First-principles data

| Compound | Space group | Theory | Result |
|---|---|---|---|
| Ta$_2$Nb$_2$WC$_5$ | #44 | PET-OMat-S (machine-learned potential) | shear modulus (Hill average) 166.7 GPa; Young's modulus (Hill average) 425.1 GPa |
| Ga3Al3P5As | P3m1 | GFN1-xTB (tight binding) | shear modulus (Hill average) 36.58 GPa; Young's modulus (Hill average) 92.86 GPa; elastic constant C11 121.2 GPa; elastic constant C12 46.99 GPa; elastic constant C13 31.89 GPa; elastic constant C33 139.8 GPa |